Computed values

Al(111)/wz-AlN(0001)/Al(111) heterostructure under short-circuit conditions, 6 cation planes thick, fcc Al strained to fit the film, abrupt single-domain model, at the interface that the polarization points away from by r2SCAN+rVV10 (remark: not checked against measurements; an electrode reconstructed) -> N(film)–Al(electrode) contacts per unit interface area 12.0 per nm², closest N(film)···Al(electrode) contact 1.91 angstrom, average N(film)–Al(electrode) contact distance 1.92 angstrom, number of film–electrode Al–Al contacts per unit area 1.7 per nm², nearest film aluminum to electrode aluminum distance 2.90 angstrom, average Al(film)–Al(electrode) contact distance 2.90 angstrom